DFT results

wurtzite GaN (space group No. 186), vacant Ga site, net spin 2 μB at charge -1 and 1 μB at charge -2
functional: r2SCAN + one-dimensional multiphonon theory with HSE06 coupling
remark: such values missed their lab check badly, and real capture can be far faster
direct MPE electron capture cross section at 300 K (initial charge -1): 7.7e-23 cm²

diamond cubic Si, interstitial Ta atom, net spin 3 μB at charge +2 and 2 μB at charge +1
functional: HSE06 + one-dimensional multiphonon theory
remark: the spin is unsure; other routes probably dominate; such values missed their lab check badly, and real capture can be far faster
direct multiphonon hole capture cross-section at 300 K, charge state +1: 2.4e-18 cm²
direct multiphonon hole capture cross-section at 150 K, charge state +1: 4.1e-19 cm²
direct multiphonon hole capture cross-section at 450 K, charge state +1: 6.5e-18 cm²
direct multiphonon hole capture coefficient at 300 K for the defect in charge state +1: 3.8e-11 cm³/s
E_a(σ_p) near 300 K, q = +1 before capture: 0.07 eV

4H-SiC (space group P63mc), Mo on Si's site, on the quasi-cubic site of Si, net spin 2 μB at charge 0 and 3 μB at charge -1
functional: DD-r2SCAN + one-dimensional multiphonon theory with HSE06 coupling
remark: the spin is unsure; depends on where the coupling is taken; such values missed their lab check badly, and real capture can be far faster
direct MPE electron capture cross section at 300 K (initial charge 0): 1e-14 cm²

beta-Si3N4 (space group P63/m), Hf on Si's site, net spin 0 μB at charge 0 and 1 μB at charge -1
functional: DD-r2SCAN + one-dimensional multiphonon theory with HSE06 coupling
remark: near or past the s-wave limit, so it only shows fast capture; such values missed their lab check badly, and real capture can be far faster
direct MPE electron capture cross section at 300 K (initial charge 0): 1.3e-15 cm²

monoclinic Ga2O3, C dopant on an O site, on the O site with 3 Ga neighbours at a mean 1.91 Å, net spin 1 μB at charge +3 and 0 μB at charge +2, in a metastable form at charge +3
functional: HSE06 + one-dimensional multiphonon theory
remark: it has rearranged away from the named sites; one charge is never the lowest (negative U); from an extrapolated curve; other routes probably dominate; such values missed their lab check badly, and real capture can be far faster
direct MPE electron capture cross section at 300 K (initial charge +3): 1.2e-16 cm²
direct MPE electron capture cross section at 150 K (initial charge +3): 5e-17 cm²
direct MPE electron capture cross section at 450 K (initial charge +3): 2.8e-16 cm²
direct multiphonon rate coefficient for electron capture at T = 300 K into the defect with initial charge q = +3: 2.8e-09 cm³/s
local Arrhenius activation energy of the electron-capture cross-section σ_n at about 300 K, trap charge +3 before capture: 0.05 eV

α-quartz SiO2 (space group No. 154), Au dopant on a Si site, net spin 1 μB at charge 0 and 0 μB at charge -1
functional: r2SCAN + one-dimensional multiphonon theory with HSE06 coupling
remark: from an extrapolated curve; other routes probably dominate; depends on where the coupling is taken; such values missed their lab check badly, and real capture can be far faster
direct multiphonon hole capture cross-section at 300 K, charge state -1: 3.2e-15 cm²

monoclinic HfO2 (space group No. 14), Te dopant on an O site, on the O site with 4 Hf neighbours at a mean 2.20 Å, net spin 1 μB at charge +5 and 0 μB at charge +4, in a metastable form at charge +5
functional: DD-r2SCAN + one-dimensional multiphonon theory with HSE06 coupling
remark: it has rearranged away from the named sites; one charge is never the lowest (negative U); an unsure charge correction; the host also self-traps holes; the repulsion is overstated; such values missed their lab check badly, and real capture can be far faster
direct multiphonon hole capture cross-section at 300 K, charge state +4: 2.7e-24 cm²

α-Al2O3 (space group R-3c), S on O's site, net spin 0 μB at charge +4 and 1 μB at charge +3
functional: HISS + one-dimensional multiphonon theory with HSE06 coupling
remark: it has rearranged away from the named sites; one charge is never the lowest (negative U); an unsure charge correction; the carrier changes its orbital on the way; from an extrapolated curve; other routes probably dominate; such values missed their lab check badly, and real capture can be far faster
direct MPE electron capture cross section at 300 K (initial charge +4): 3.6e-21 cm²

w-AlN, N on the Al site, net spin 2 μB at charge -2 and 1 μB at charge -3, in a metastable form at charge -3
functional: HSE06 + one-dimensional multiphonon theory
remark: such values missed their lab check badly, and real capture can be far faster
direct MPE electron capture cross section at 300 K (initial charge -2): 1.4e-18 cm²
direct MPE electron capture cross section at 150 K (initial charge -2): 1e-19 cm²
direct MPE electron capture cross section at 450 K (initial charge -2): 4.3e-18 cm²
direct multiphonon rate coefficient for electron capture at T = 300 K into the defect with initial charge q = -2: 3e-11 cm³/s
local Arrhenius activation energy of the electron-capture cross-section σ_n at about 300 K, trap charge -2 before capture: 0.08 eV

monoclinic ZrO2 (space group No. 14), Os dopant on a Zr site, net spin 2 μB at charge +2 and 3 μB at charge +1
functional: HSE06 + one-dimensional multiphonon theory
remark: a lower electronic state was found; the carrier changes its orbital on the way; the host also self-traps holes; from an extrapolated curve; such values missed their lab check badly, and real capture can be far faster
direct multiphonon hole capture cross-section at 300 K, charge state +1: 1.2e-17 cm²
direct multiphonon hole capture cross-section at 150 K, charge state +1: 2.4e-18 cm²
direct multiphonon hole capture cross-section at 450 K, charge state +1: 2.3e-17 cm²
direct multiphonon hole capture coefficient at 300 K for the defect in charge state +1: 7.7e-11 cm³/s
E_a(σ_p) near 300 K, q = +1 before capture: 0.05 eV

InGaZnO4 (space group No. 10), Se dopant on an O site, with its cations ordered, on the O site with 1 Ga + 3 In neighbours at a mean 2.15 Å, net spin 1 μB at charge +3 and 0 μB at charge +2, in a metastable form at charge +2
functional: r2SCAN + one-dimensional multiphonon theory with HSE06 coupling
remark: it has rearranged away from the named sites; one charge is never the lowest (negative U); an unsure charge correction; one vibration describes it poorly; one charge would lose its carrier to a band; from an extrapolated curve; other routes probably dominate; such values missed their lab check badly, and real capture can be far faster
direct MPE electron capture cross section at 300 K (initial charge +3): 4.3e-15 cm²

ordered Hf0.5Zr0.5O2 (space group No. 7), vacant O site, on the O site with 2 Hf + 2 Zr neighbours at a mean 2.19 Å, net spin 1 μB at charge +1 and 0 μB at charge 0, in a metastable form at charge +1
functional: r2SCAN + one-dimensional multiphonon theory with HSE06 coupling
remark: other routes probably dominate; such values missed their lab check badly, and real capture can be far faster
direct MPE electron capture cross section at 300 K (initial charge +1): 4.1e-15 cm²

diamond-cubic Ge (space group No. 227), substitutional Ru, net spin 0 μB at charge 0 and 1 μB at charge -1
functional: HSE06 + one-dimensional multiphonon theory
remark: the carrier changes its orbital on the way; such values missed their lab check badly, and real capture can be far faster
direct MPE electron capture cross section at 300 K (initial charge 0): 2.3e-15 cm²
direct MPE electron capture cross section at 150 K (initial charge 0): 3.1e-15 cm²
direct MPE electron capture cross section at 450 K (initial charge 0): 1.8e-15 cm²
direct multiphonon rate coefficient for electron capture at T = 300 K into the defect with initial charge q = 0: 5.9e-08 cm³/s
local Arrhenius activation energy of the electron-capture cross-section σ_n at about 300 K, trap charge 0 before capture: -0.01 eV

CuAu-type In0.5Ga0.5As, Ir dopant on a Ga site, net spin 1 μB at charge +1 and 2 μB at charge 0
functional: r2SCAN + one-dimensional multiphonon theory with HSE06 coupling
remark: the spin is unsure; one charge would lose its carrier to a band; other routes probably dominate; such values missed their lab check badly, and real capture can be far faster
direct MPE electron capture cross section at 300 K (initial charge +1): 9.9e-23 cm²

cubic diamond (C), substitutional Ga, net spin 1 μB at charge 0 and 0 μB at charge -1
functional: HSE06 + one-dimensional multiphonon theory
remark: the carrier changes its orbital on the way; from an extrapolated curve; other routes probably dominate; such values missed their lab check badly, and real capture can be far faster
direct multiphonon hole capture cross-section at 300 K, charge state -1: 2.2e-16 cm²
direct multiphonon hole capture cross-section at 150 K, charge state -1: 3.8e-16 cm²
direct multiphonon hole capture cross-section at 450 K, charge state -1: 2.3e-16 cm²
direct multiphonon hole capture coefficient at 300 K for the defect in charge state -1: 3.4e-09 cm³/s
E_a(σ_p) near 300 K, q = -1 before capture: -0.01 eV